Simulation summary

| compound | space group | system | theory | total magnetic moment per atom [μB/atom] |
|---|---|---|---|---|
| L12 GaFe3 | Pm-3m, #221 | +0.75% strain applied along the [111] axis | PBEsol+SOC | 1.72 |
| trigonal VNbHfTe6 | P3m1, #156 | - | rev-vdW-DF2 | 0.14 |
| orthorhombic MnCoSi | Pnma | -2% uniaxial strain along [010] | TM | 1.22 |
| tetragonal Fe2USi2 | I4/mmm, #139 | (001) plane strained biaxially by +2.25%, remaining dimensions unchanged | DFT-PBEsol | 0.15 |